Simulation summary

crystal  space group  case  method  remark  result
tetragonal Ba2PbPdO4  #139  -  LDA  -  reflectance at 589 nm 40.97 %; refractive index at 589 nm 3.560; extinction coefficient at 589 nm 1.825; refractive index at 193 nm 1.823; extinction coefficient at 193 nm 0.944
AuAgF6  R-3  -  GGA-PBEsol  doubtful  reflectance at 589 nm 46.34 %; extinction coefficient at 589 nm 1.920; extinction coefficient at 193 nm 0.662
tetragonal KIn2ClBr2  #139  -  r²SCAN  -  reflectance at 589 nm 21.78 %; refractive index at 589 nm 2.732; extinction coefficient at 589 nm 0.208; refractive index at 193 nm 1.528; extinction coefficient at 193 nm 1.043
Pt4BiSb3As4  R3  -  r²SCAN  -  reflectance at 589 nm 54.15 %; refractive index at 589 nm 5.125; extinction coefficient at 589 nm 2.682; refractive index at 193 nm 1.482; extinction coefficient at 193 nm 2.322
Ca2CoMoO6  I4/m  -  GGA-PBEsol  -  reflectance at 589 nm 13.25 %; refractive index at 589 nm 2.068; extinction coefficient at 589 nm 0.351; refractive index at 193 nm 1.922; extinction coefficient at 193 nm 0.957
delafossite AgAlO2  #166  tellurium-for-silver substitution, doped with 25% tellurium  r²SCAN  -  reflectance at 589 nm 17.40 %; refractive index at 589 nm 2.423; extinction coefficient at 589 nm 0.131; refractive index at 193 nm 1.601; extinction coefficient at 193 nm 1.151
rhombohedral Ca2LaRuO6  #148  iron-for-ruthenium substitution, 1 in every 4 substituted  GGA-PBEsol  doubtful: the moment doesn't fit the electron count, so bands are partly filled on this k-mesh  reflectance at 589 nm 29.03 %; refractive index at 589 nm 3.042; extinction coefficient at 589 nm 0.899; refractive index at 193 nm 2.155; extinction coefficient at 193 nm 1.230
monoclinic BaSrSn3O8  #8  -  HSE06+BSE  -  reflectance at 589 nm 10.59 %; refractive index at 589 nm 1.965
cubic Ru5Pt3Al8  #221  -  v2-sregTM  doubtful  reflectance at 589 nm 46.92 %; refractive index at 589 nm 2.806; extinction coefficient at 589 nm 2.581
tetragonal Sr2PdAu5Ga2  #99  -  v2-sregTM  -  reflectance at 589 nm 68.80 %; refractive index at 589 nm 1.767; extinction coefficient at 589 nm 3.873; refractive index at 193 nm 1.223; extinction coefficient at 193 nm 1.514
rhombohedral Sn4S7O  #146  -  GGA-PBEsol  -  reflectance at 589 nm 42.80 %; refractive index at 589 nm 3.632; refractive index at 193 nm 1.658; extinction coefficient at 193 nm 2.309
monoclinic ordered GeSe0.25Te0.125S0.625  #8  -  GGA-PBEsol  -  reflectance at 589 nm 62.81 %; extinction coefficient at 589 nm 4.262; refractive index at 193 nm 1.413; extinction coefficient at 193 nm 2.191